| Compound | Case | Method | Remark | Result |
|---|---|---|---|---|
| the reaction 12 Al3Ti(s) + [Al(N(CH3)2)3]2(g) → 6 AlN(s) + 12 TiC(s) + 32 Al(s) + 18 H2(g) | - | RPBE//rev-vdW-DF2 | this method missed its lab check, putting depositions too far uphill | reaction energy from total electronic energies -6.80 eV; reaction free energy at 200 °C with each gas at 1 bar -20.64 eV; reaction free energy at 300 °C with each gas at 1 bar -22.64 eV; reaction free energy at 400 °C with each gas at 1 bar -24.68 eV |
| amorphous AlF3 | reaction Al* + 3 F* + 3 C2H6(g) → Al vacancy + Al(C2H5)3(g) + 3 HF(g) at a top Al atom (originally bonded to 5 F), 1.39 nm² cell | HSE06-D3(BJ)//r2SCAN+rVV10 | r2SCAN+rVV10 missed its lab check on which materials etch; one site of one small amorphous model | overall reaction energy, normalized per atom removed 9.80 eV |
| the gas-phase ion-pair formation e⁻ + InHBr → InBr⁺ + H⁻ + e⁻ | - | r2SCAN-D4//ωB97X-D3(BJ) | not checked against measurements | 0 K thermochemical limit for the reaction 9.43 eV |
| single gas-phase pair of neutral Sr and Tc atoms | lowest potential curve found, separated-atom asymptote set to zero | scalar-relativistic PBE0 | not checked against measurements | potential energy of interaction with the atoms 1.3 Å apart 48.11 eV; potential energy of interaction with the atoms 1.4 Å apart 29.93 eV; potential energy of interaction with the atoms 1.5 Å apart 18.28 eV; potential energy of interaction with the atoms 1.6 Å apart 10.87 eV; potential energy of interaction with the atoms 1.8 Å apart 3.577 eV; potential energy of interaction with the atoms 2 Å apart 0.779 eV |
| SiO2-covered Si(111) | Si dangling bond (backed by three Si, a centre of the Pb family) (charge 0; spin moment 1 μB; 0.9 Å into the Si from the interface; nearest its centre are Si at 0.0 Å, Si at 2.3 Å and Si at 2.3 Å) in a stack | PBEsol on HSE06 geometries | atoms' shifts narrowly missed their lab check; one small model of the interface | defect-induced Si 2p BE shift in the initial-state approximation (one atom, 0.0 Å from the defect center) 0.15 eV; defect-induced initial-state Si 2p binding-energy shift averaged over 3 atoms 2.3 Å from the defect center 0.03 eV; defect-induced initial-state Si 2p binding-energy shift averaged over 4 atoms 3.7 Å from the defect center 0.01 eV; defect-induced initial-state O 1s binding-energy shift averaged over 2 atoms 3.8 Å from the defect center -0.01 eV; defect-induced Si 2p BE shift in the initial-state approximation (one atom, 3.8 Å from the defect center) 0.00 eV; defect-induced initial-state Si 2p binding-energy shift averaged over 4 atoms 3.9 Å from the defect center 0.00 eV |
| amorphous In2O3 | O atom (bonded to 4 In; to 3 In without the defect; 2.50 Å from the defect) at interstitial H (charge -1; as H on metal; nearest metals In at 1.8 Å, In at 2.0 Å, In at 2.8 Å, In at 3.2 Å and In at 3.3 Å) | LAK on r2SCAN geometries | such values missed their lab check; a learned potential made the glass; usually not the lowest form at this charge | nuclear quadrupole coupling constant C_Q of ¹⁷O 3.61 MHz |
| cation-codoped polar orthorhombic ZrO2 containing Lu (12.5% of cation sites) and Nb (12.5% of cation sites) | σ = 0, Zr24Lu4Nb4O64 SQS (one configuration), homogeneous P reversal through Pbcm, O anions traversing the metal planes | HSE06 on r2SCAN+rVV10 geometries | not checked against measurements | ferroelectric switching energy barrier 152.0 meV per formula unit |
| HfO2(001) (monoclinic, clean surface) | O atom (in C2H3O; bonded to C, and to Hf of the surface) of reacted acetic acid (split into C2H3O (on Hf and O) and OH (on Hf)), 0.95 nm⁻² coverage | PBEsol ΔSCF on r2SCAN+rVV10 geometries | its lab check passed, but had no case like this; the surface is metastable, as it has a lower form; other products may be lower | O 1s XPS binding energy referred to the vacuum level of the surface before adsorption and calibrated to a single measured peak 538.15 eV; binding energy offset of the oxygen 1s photoemission peak from the substrate's own peak 1.97 eV |